Computed values

[r2SCAN+rVV10] Sr3SeS2 in P-3m1, no. 164, for T = 600 K: phonon thermal conductivity in the a direction inside one 100 nm grain = 2.9 W/mK, κL along b in a single 100 nm grain = 2.9 W/mK, κL along c in a single 100 nm grain = 2.6 W/mK